Formula & Space group & Case & Functional & Remark & Result & experimental value \\
\hline
PtPdSe2TeS & - & sheet & PBEsol & doubtful: it includes the strain energy of another functional's geometry & energy of mixing from PtPdSe2S2 and PtPdSe2Te2 as such sheets 6.352 meV/atom & - \\
monoclinic CoAl7 & C2/m & - & PBEsol & - & volume 14.8 Å³/atom & - \\
hexagonal InGaSe2 & P6_3mc & sheet, 3-layer-thick film & HSEsol & - & calculated band gap 1.47 eV & - \\
Sn2S3Se & Pm & - & PBE+D3(BJ) & doubtful & hole mass (harmonic mean over directions) 0.734 m_e & - \\
orthorhombic W2MoGe2Si4 & Fmm2 & (100) face, slab thickness = 4.6 Å & rev-vdW-DF2 & doubtful: it includes the strain energy of another functional's geometry & surface energy 2.06 J/m2 & - \\
tetragonal In2SbP & P-4m2 & - & PBE+D3 & - & volume 31.0 Å³/atom & - \\
tetragonal CCOC (Ca2CuO2Cl2) & I4/mmm & (100) face, slab thickness = 9.5 Å & LDA & - & surface energy 1.04 J/m2 & - \\
orthorhombic K2CuAs & Cmcm & (010) face, slab thickness = 7.6 Å & PBE+D3 & - & work function 0.54 eV & - \\
HfO2 & P42/nmc & (100) surface, 8.9 Å film & PBE & - & ionization energy 5.07 eV & - \\
B2 CoFe & Pm-3m & (110) face, slab thickness = 11.9 Å & PW91 & - & calculated band gap 0.00 eV & bulk CoFe (phase not stated): band gap = 0 eV (metallic, no gap) \\
trigonal HgCd2ZnO4 & P3m1 & (11-20) face, slab thickness = 8.7 Å & vdW-DF2 & - & electron affinity 5.22 eV & - \\
hexagonal LiCaP & P-62m & (10-10) face, slab thickness = 18.0 Å & r2SCAN & doubtful: it includes the strain energy of another functional's geometry & surface energy 1.11 J/m2 & - \\
orthorhombic NbPS & Immm & (001) face, slab thickness = 18.0 Å & r2SCAN & - & work function 5.18 eV & - \\
tetragonal InAl2As3 & I-4m2 & - & PBEsol & - & highest zone-centre vibration of the computed cell 367.3 cm⁻¹ & - \\
elemental ruthenium (Ru) & - & (10-10) film, approximately 9 Å thick & PBEsol & - & density of states within about 0.2 eV of the Fermi level 1.304 states/eV per atom & - \\
orthorhombic dinickel silicide (Ni2Si) & Fmmm & - & r2SCAN & - & calculated band gap 0.00 eV & Ni2Si (Pnma): band gap = 0 eV (metallic, no gap) \\
tetragonal CoNi2Cu & P4mm & - & LDA & - & density of states within about 0.2 eV of the Fermi level 1.131 states/eV per atom; mean Fermi velocity 2.515 10⁵ m/s; spin polarisation near the Fermi level -64.90 %; largest spin moment on one atom 1.607 μB & - \\
cubic La4P3N & Pm-3m & - & PBE & doubtful & shear modulus (Hill average) 47.23 GPa; Young's modulus (Hill average) 117.7 GPa; Poisson's ratio (Hill average) 0.246; longitudinal speed of sound in a polycrystal 5.117 km/s; transverse speed of sound in a polycrystal 2.971 km/s; elastic Debye temperature 332.6 K & - \\
orthorhombic Ti2PtNiSi2 & Pmn2_1 & (100) face, slab thickness = 3.7 Å & PBEsol & - & work function 4.46 eV & - \\
Fe2S3 & R-3c & neutral H interstitial, 30-atom cell, Fe-rich & PBE & - & defect formation energy 0.71 eV & - \\
trigonal ZrPI & P3m1 & sheet, 4-layer-thick film & AM05 & - & calculated band gap 0.00 eV & - \\
monoclinic NbWTe4 & Cm & sheet, 1 layer thick & vdW-DF-cx & doubtful: it includes the strain energy of another functional's geometry & energy of formation -0.14 eV/atom & - \\
orthorhombic CoNiSi2 & Pmn2_1 & (010) face, slab thickness = 15.5 Å & r2SCAN & - & surface energy 2.85 J/m2 & - \\
PtPdGeSi & Pmn21 & (100) surface, 7.2 Å film & PBEsol & - & mean distance to the nearest neighbour 2.399 Å; distance between the film's outermost nuclei 5.511 Å; shortest distance between two atoms 2.329 Å & - \\